Within vdW-DF3-opt2, SrTiH4 (R-3m) is found to have a volume per atom of 11 Å³/atom.
Within DFT-r2SCAN, RhPd (I4₁/amd, #141) is found to have a volume per atom of 14 Å³/atom.
ZrW2PtS8 (P3m1) was studied in r2SCAN+rVV10, where its volume per atom equals 19 Å³/atom.
Within DFT-r2SCAN, CrAl₃ (I4/mmm, #139) (remark: not the ground state) is found to have a volume per atom of 15 Å³/atom.
ZrW₂NbC₄ (C2/m, #12) (+1.6% biaxial strain in the (001) plane) was studied in PET-OMat-S (machine-learned potential), where its volume per atom equals 12 Å³/atom.
Mn₃NP (Cmcm, #63) (spins ferromagnetic) was studied in DFT-r2SCAN, where its volume per atom equals 11 Å³/atom.
Within PET-MAD-S 1.6 (machine-learned potential), TiWPt2Al4 (Pmm2) (-3% biaxial strain in the (001) plane) is found to have a volume per atom of 15 Å³/atom.
Within DFT-r2SCAN, Nb₆MoPd (I4/mmm, #139) (-1.5% biaxial strain in the (110) plane) is found to have a volume per atom of 17 Å³/atom.
LuVNO (P4/mmm, #123) (+4.5% biaxial strain in the (001) plane) was studied in DFT-r2SCAN, where its volume per atom equals 13 Å³/atom.
CuIn₂Bi (R3m, #160) was studied in SevenNet-0 (machine-learned potential), where its volume per atom equals 25 Å³/atom.
Mg5Cd (Amm2) was studied in DFT-PBEsol, where its volume per atom equals 22 Å³/atom.
Within DFT (LDA), UFeS3 (Cmcm) (+1.6% uniaxial strain along [001]) is found to have a volume per atom of 16 Å³/atom.